We ran r²SCAN+rVV10 on one Kr atom in phosphosilicate glass with one P to eight Si (modelled as Si32P4O74) (at one cell's lowest site, centred 3.29 Å from the nearest atom of the undisturbed glass, closest contact Kr to O 3.32 Å, at rest) (remark: the glass is a bond-switching model) and found that its Bader effective charge of krypton is 0.01 e, its maximum atomic displacement of the glass is 0.03 Å and its strain energy E$_{strain}$ of the host glass is 0.00 eV.